Calculated properties

Within HSE06-D3//r2SCAN+rVV10, adsorbed HBr on a bare monoclinic HfO2 (001) surface (coverage 0.95 per nm², reacted: split into Br (on Hf) and H (on O), 1 Br-H bond opened) (remark: not checked against measurements; the surface is metastable, as it has a lower form) is found to have an energy of reactive adsorption from the gas phase, negative for exothermic adsorption of -3.25 eV. Within DFT (r2SCAN), a Zn atom (neighbours O at 1.94, 1.94 and 2.02 Å; nearest metal Zn at 2.72 Å; 1.81 Å from the defect) with the most spin in its sphere at an O vacancy (charge +1; the missing O was bonded to 4 Zn; nearest metals Zn at 1.8 Å, Zn at 2.0 Å, Zn at 2.2 Å, Zn at 2.7 Å and Zn at 3.6 Å) in amorphous Ga-Zn oxide (Ga:Zn = 1:5) (remark: not checked against measurements; a learned potential made the glass; the isotropic part lacks core polarization; this form is never the stable one in HSE06) is found to have a zinc-67 isotropic hyperfine constant of 211 MHz, a smallest-magnitude principal value of the ⁶⁷Zn hyperfine tensor of 199 MHz, a principal ⁶⁷Zn hyperfine coupling constant of intermediate magnitude of 203 MHz and a ⁶⁷Zn HFC tensor principal value of greatest magnitude of 230 MHz. Within DD-PBE0 on HSE06 geometries, an O_i-O_i pair in 4H-silicon carbide (4H polytype, charge +1, spin 1/2, about Cs symmetry, nucleus: Si with 1 O at 1.71 Å and 3 C at 1.84 to 1.86 Å, 2.53 Å from the atom with the most spin) (remark: this charge is never the stable one) is found to have a site spin magnetisation (Voronoi-cell integration) of 0.007 electrons. Within HSE06-D3//r2SCAN+rVV10, Ge(OMe)4 adsorbed on α-cristobalite SiO2(101) with 4.9 single silanols per nm² (coverage 0.61 per nm², intact) (remark: the same calculation in r2SCAN+rVV10 missed its lab check) is found to have an adsorbate binding energy E_b (more negative = stronger binding) of -1.16 eV. Within PBE0-D3(BJ)//ωB97X-D3(BJ), gaseous Ru(allyl)Cl(CO)2 (name: (allyl)dicarbonylchlororuthenium) (remark: not checked against measurements) is found to have a vertical IE of 8.77 eV, an adiabatic ionisation potential (AIP) of 8.15 eV, an E(neutral) − E(anion) with both at the neutral equilibrium geometry of 1.59 eV, an adiabatic electron affinity (EA_a) of 2.01 eV and a vertical detachment energy (VDE) of the anion of 2.45 eV. Within ωB97X-D3(BJ), gaseous Si(nPr)(OMe)3 (name: trimethoxy(propyl)silane) is found to have a distance from central Si to ligand C of 1.854 Å, a minimum center–ligand bond length r(Si–O) of 1.635 Å, a longest center-to-ligand Si–O distance of 1.646 Å, a smallest C–Si–O valence angle of 107 degrees, a largest ∠C–Si–O of 113 degrees and a narrowest O–Si–O angle of 106 degrees. H transfer from adsorbed cyclo[CH(SiH3)CHCHCHCH] to the Si-terminated IrSi(011) surface (indexed with b < a < c) to form adsorbed cyclo[CH(SiH2)CHCHCHCH] was studied in harmonic transition-state theory on RPBE//rev-vdW-DF2 (remark: it probably has a faster way to split; DFT didn't follow the whole path), where its log10 of the forward rate coefficient in s⁻¹ at 200 °C equals 3.1, its log10 of the forward rate coefficient in s⁻¹ at 300 °C equals 4.7, its log10 of the forward rate coefficient in s⁻¹ at 400 °C equals 5.8, its log10 of the reverse rate constant in s⁻¹ at 300 °C, per site at unit coverages equals -3.6 and its log10 of the reactive sticking coefficient at 300 °C equals -10.7. Within r2SCAN with a full core hole, an O atom (neighbours Ga at 1.89 Å (which has 4 O), Ga at 1.91 Å (4 O), Zn at 2.06 Å (5 O), Zn at 2.11 Å (4 O)) in amorphous InGaZnO_x (In/Ga/Zn molar ratio 1/3/6) (defect-free, melt-quenched sample 1, broadened by 1 eV, energy scale aligned to the experimental peak of ZnO) (remark: such values missed their lab check; a learned potential made the glass) is found to have an onset energy of the oxygen K-edge NEXAFS spectrum at the 0.25 Mb level of 533.26 eV, an O K-edge XAS centroid (528–548 eV) of 538.50 eV and a photon energy at the only peak of the oxygen K-edge X-ray absorption spectrum of 535.5 eV. Within r2SCAN with HSE06 band edges, the Cl_i defect in copper(I) oxide (space group Pn-3m) (remark: a lower state may be missing; spin-orbit coupling matters here, and is left out; the carriers probably lie mostly on the host's atoms) is found to have a (0/-) thermodynamic transition level above the valence band edge of 1.25 eV and a (0/-) thermodynamic transition level below the conduction band edge of 0.79 eV. Within ωB97M-V//ωB97X-D3(BJ), the gas-phase dissociation CH2FCF3⁻ (much stretched) → CH2FCF2 + F⁻ (parent molecule: 1,1,1,2-tetrafluoroethane) (remark: not checked against measurements; the ion is at best metastable) is found to have an energy change on dissociation at 0 K of 1.48 eV. Within DFT (r2SCAN), N on O's site in amorphous In-Zn oxide (In:Zn = 1:2) (charge -1, as a nitride ion, with N bonded to Zn at 1.87 Å, Zn at 1.95 Å, In at 2.13 Å, In at 2.20 Å) (remark: a learned potential made the glass; in a larger cell the conduction band may take its electrons) is found to have a highest harmonic vibrational frequency of the defect atoms (host fixed) of 655 cm-1 and a Bader partial charge on that nitrogen of -1.53 e. Within HSE06 (partly with r2SCAN force constants) + T-matrix and Boltzmann transport, the Be_C defect in cubic diamond (carbon) (N_defect = 1e20 cm^-3, charge state -2, free-carrier scattering omitted) (remark: the same calculation in r2SCAN missed its lab check on dopants that give free carriers; from a small supercell, whose images affect the defect strongly) is found to have a lattice thermal conductivity (LTC) at T = 200 K of 3180 W/m-K, a lattice thermal conductivity (LTC) at T = 400 K of 1060 W/m-K and a lattice thermal conductivity (LTC) at T = 600 K of 749 W/m-K. Pd-doped Ru(0001) with 0.25 ML Pd substituted in the surface layer was studied in r2SCAN+rVV10 (remark: the added element's arrangement is assumed), where its work function Φ equals 5.09 eV. Within DFT (r2SCAN), a substrate-free layer, 1.12 nm thick, parallel to the (110) plane of molybdenum (space group Im-3m) (5-atomic-layer slab, ordered N adsorption on the top side at a coverage of 7.1 × 10¹⁴ atoms/cm², conduction along [1-1-1] at 300 K) (remark: not checked against measurements) is found to have a G_ball/W (ΔE_F = -0.2 eV) of 14.4 G₀/nm, a G_ball/W (ΔE_F = -0.1 eV) of 14.6 G₀/nm, a G_ball/W (ΔE_F = +0.1 eV) of 12.2 G₀/nm and a G_ball/W (ΔE_F = +0.2 eV) of 13.4 G₀/nm. the Langmuir–Hinshelwood step HCl* + O* → OH* + Cl* on Al-terminated RuAl(100) was studied in rev-vdW-DF2 (remark: not checked against measurements), where its reaction energy relative to isolated adsorbed species, without coadsorbate interactions equals -1.90 eV. An In atom (neighbours O at 2.05, 2.11, 2.15, 2.15 and 2.26 Å; nearest metal Zn at 3.02 Å; 3.24 Å from the defect) at interstitial H (charge 0; as H on metal; nearest metals Zn at 1.7 Å, Zn at 1.8 Å, In at 2.4 Å, Zn at 2.5 Å and In at 3.2 Å) in amorphous form of InGaZnO4 was studied in LAK on r2SCAN geometries (remark: a learned potential made the glass; the isotropic part lacks core polarization; this form is never the stable one in HSE06), where its isotropic ¹¹⁵In HFCC equals -43.8 MHz, its principal ¹¹⁵In hyperfine coupling constant of least magnitude equals -41.9 MHz, its A_mid(¹¹⁵In) (hyperfine principal value of intermediate magnitude) equals -42.8 MHz and its principal value of A(¹¹⁵In) with the largest magnitude equals -46.7 MHz.